Calculated properties

| Crystal | Space group | Theory | Product of resistivity and electron mean free path along the least favourable axis [×10⁻¹⁶ Ω m²] |
|---|---|---|---|
| Mg6 Sn1 Zn2 | Immm | r2SCAN | 19.3 |
| Cu1 In1 Mg2 | Amm2 | r2SCAN | 15.6 |
| Cu4 Mg8 Y1 | I4/mmm | r2SCAN | 15.1 |
| Ir1 Nb1 Ti2 | P42/mmc | r2SCAN | 14.6 |